{"compound": "PtH14C10O4", "space_group": "P-1", "method": "HSE06", "theoretical least direct gap [eV]": 3.62, "theoretical band gap with spin-orbit coupling [eV]": 3.42, "theoretical least direct gap with spin-orbit coupling [eV]": 3.52}